Calculated properties

With DFT-PBE, we obtain for BaSrTi2O6 [Pm] (-3% uniaxial strain along [100]) an a-axis lattice constant of 3.913 Å, a b lattice parameter of 3.979 Å, a lattice parameter c of 8.246 Å, a mass per unit volume of 5.389 g/cm3, a mean distance to the closest neighbouring atom of 2.074 Å and a minimum first-shell distance around Ti of 1.815 Å.
Calculations on SnSi2O6 [#5] (at 3 gigapascals) with DFT-PBE yield an a-axis lattice constant of 9.074 Å, a b lattice parameter of 4.785 Å, a lattice parameter c of 5.651 Å, a mass per unit volume of 3.667 g/cm3, a mean distance to the closest neighbouring atom of 1.665 Å and a minimum first-shell distance around Si of 1.623 Å.